Computed values

L10 PdPt in No. 123 by TPSS (remark: doubtful: it includes the strain energy of another functional's geometry) → alloy formation energy referenced to the Fm-3m phases of platinum and palladium -27.86 meV atom⁻¹
Pd5Pt3 in No. 139 by LDA (remark: doubtful: it includes the strain energy of another functional's geometry) → alloy formation energy referenced to the Fm-3m phases of platinum and palladium -30.55 meV atom⁻¹